Computed values

MgGa₂Sb₂ [No. 166]
functional: PBE
energy of formation: -0.1 eV per atom

Sr2HfSnO6 [C2/m]
functional: PBE
calculated band gap: 4.2 eV

Nb6PbGe [P-6m2]
functional: PBEsol
energy of formation: 0.0 eV per atom

Cr2Tl [I4/mmm], +1.5% uniaxial strain along [001], other dimensions held
functional: SevenNet-0 (machine-learned potential)
remark: without LO-TO splitting
top optical phonon: 192 cm⁻¹

ordered Ge₀.₃₇₅Si₀.₆₂₅ [No. 6]
functional: PBE
mean electron mass: 0.20 electron masses

niobia [No. 59]
functional: HSE06
calculated band gap: 3.4 eV
experimental value: Nb2O5 (amorphous): band gap 3.4 eV

Bi2VO5 [Cmc21]
functional: PBE+U
energy of formation: -2.0 eV per atom

Janus SnSSe [P3m1], +0.75% biaxial strain in the (0001) plane
functional: PBE+D3(BJ)
lowest optical phonon at the zone centre (negative if imaginary): 142.1 cm⁻¹

MgZn₂Te₃ [No. 8], uniaxial [100] strain of +3%, laterally clamped
functional: GLLB-SC
calculated band gap: 2.0 eV

CaF2-type nickel disilicide
functional: GFN1-xTB (tight binding)
lowest optical phonon at the zone centre (negative if imaginary): 175.1 cm⁻¹

Ca₅Cr₂Hg [No. 72]
functional: PBE
lattice constant a: 7.908 Å
lattice constant b: 8.030 Å
lattice constant c: 15.65 Å

cubic calcium difluoride, (001) biaxial strain, ε = -1%
functional: PBE
lowest optical phonon at the zone centre (negative if imaginary): 239.0 cm⁻¹